First-principles data

formula	symmetry	case	functional	nearest-neighbor distance averaged over all atoms [angstrom]	separation of the film's two opposite outermost atomic planes [angstrom]	shortest interatomic distance [angstrom]
(100)-oriented HfZrNb2Si2 surface	I4mm	3.8 Å film	DFT-r2SCAN	2.620	1.966	2.599